Simulation summary

Task: estimate the DFT-r2SCAN result for AlCuGeS4 (space group No. 74).
Answer: crystal density 3.93 g/cm^3, decomposition energy (negative if stable) 40 meV per atom and E_coh per atom 4.00 eV per atom
When AlCuGeS4 (tetragonal) is measured, the density is 3.35 g/cm³ (directly measured).

Q: What does DFT-r2SCAN give for Mn3BiTe2 (space group No. 166)?
A: The crystal density is 7.13 g/cm^3, the E_coh per atom is 3.09 eV per atom and the total DOS at the Fermi energy is 0.20 per eV per atom.

Task: estimate the DFT-r2SCAN result for CaTe2 (space group No. 205).
Answer: crystal density 4.51 g/cm^3, decomposition energy (negative if stable) 71 meV per atom and E_coh per atom 3.42 eV per atom

Task: estimate the DFT-r2SCAN result for BaNiN (space group Pnma).
Answer: crystal density 5.86 g/cm^3, decomposition energy (negative if stable) -46 meV per atom, E_coh per atom 4.42 eV per atom and total DOS at the Fermi energy 0.12 per eV per atom

Q: What does r²SCAN+rVV10 give for ordered BiI0.5Br0.5 (space group No. 12)?
A: The crystal density is 6.81 g/cm^3, the decomposition energy (negative if stable) is 19 meV per atom and the E_coh per atom is 2.43 eV per atom.

Task: estimate the DFT-r2SCAN result for Be3B2N4 (space group No. 194).
Answer: crystal density 3.02 g/cm^3, decomposition energy (negative if stable) 228 meV per atom and E_coh per atom 5.83 eV per atom

Task: estimate the DFT-r2SCAN result for MgFeH4 (space group Cmcm).
Answer: crystal density 3.32 g/cm^3, decomposition energy (negative if stable) 141 meV per atom and E_coh per atom 2.72 eV per atom

Q: What does DFT-r2SCAN give for Li2MgTiO4 (space group I-4m2)?
A: The crystal density is 3.51 g/cm^3, the decomposition energy (negative if stable) is 28 meV per atom and the E_coh per atom is 5.48 eV per atom.